First-principles data

DD-PBE0 on HSE06 geometries gives the Ge-Zn pair (Ge_In–Zn_In) in bixbyite In2O3 (Ia-3) (charge +1, spin 1/2, on the In site with 6 O at a mean 2.18 Å and the In site with 6 O at a mean 2.19 Å, about C1 symmetry, nucleus: In with 6 O at 2.11 to 2.43 Å, 2.43 Å from the atom with the most spin) (remark: a lower, rearranged state exists) a NQCC of ¹¹⁵In of -134 MHz and a site spin magnetisation (Voronoi-cell integration) of -0.004 electrons.